According to DFT (r2SCAN), a (114)-oriented ordered Sn0.8Ge0.2 surface (space group Imma) has a surface formation energy of 0.71 J m-2. At the r2SCAN+rVV10 level, ClErH2 (space group P6/mmm) (no spin) shows a volume per atom of 15.9 Å^3/atom. At the r2SCAN+U level, Mn4O5Zn (space group P6_3mc) shows a K_0 of 123 GPa. According to r2SCAN+rVV10, MgSeSn (space group P3m1) has a magnetic moment of 0.00 μ_B/atom. At the DFT (r2SCAN) level, MnP2 (space group Pnnm) shows a formation energy from the elements of -0.40 eV per atom. At the DFT (r2SCAN) level, a (10-11)-oriented Fe5Si3 surface (space group P6_3/mcm) shows a work function φ of 4.54 eV. At the r2SCAN+rVV10 level, Au5Ge2As3 (space group P1) shows a crystal density of 11.06 g cm⁻³, an energy above the convex hull of competing phases of 130 meV/atom, a cohesion energy of 3.58 eV per atom and a Fermi-level density of states of 0.22 per eV per atom. At the DFT (r2SCAN) level, Be26P16Si3 (space group C222) shows a shear modulus of 79 GPa and a tensile modulus of 186 GPa.